Computed values

Task: estimate the DFT-PBEsol result for RuNi in #123 (+3% [001]/[100] shear strain).
Answer: calculated energy band gap 0.00 eV

Task: estimate the DFT (LDA) result for full-Heusler Co2FeGe (remark: doubtful).
Answer: near-Fermi-level density of states (DOS, window half-width ≈ 0.2 eV) 0.720 states/eV per atom and spin polarization ratio near the Fermi energy -47.24 %

Q: What does DFT (LDA) give for Sr2ZrSnO6 in #123 (lattice parameters set to Ba2ZrSnO6 values) (remark: doubtful)?
A: The harmonic average of the effective mass of holes over crystal directions is 1.162 m_0.

In experiments on unstrained Ga2O3 (β, C2/m), the band gap is 4.8 eV (298 K).
Q: What does HSE06@PBE give for beta-gallium oxide ([010] axis strained uniaxially by +2%)?
A: The calculated energy band gap is 3.55 eV.

Task: estimate the LDA (VWN) result for WMoS2Se2 in #156 (under biaxial strain of +2.4% in the (0001) plane) (remark: doubtful: it includes the strain energy of another functional's geometry).
Answer: strain energy per atom 29.16 meV atom⁻¹

Q: What does DFT-PBEsol give for YCrGe3 in #194 (antiferromagnetic order between adjacent (0001) planes)?
A: The calculated density is 6.846 g cm⁻³ and the mean NN distance is 2.557 Å.

Q: What does B3LYP give for PbCdSTe in #59?
A: The calculated E_g^dir is 1.562 eV.

Task: estimate the DFT-PBEsol result for Pb2ZrHfO6 in #25 (lattice parameters set to Pb2ZrTiO6 values).
Answer: mean NN distance 2.101 Å and average of the 5 shortest interatomic distances from the Hf site 2.011 Å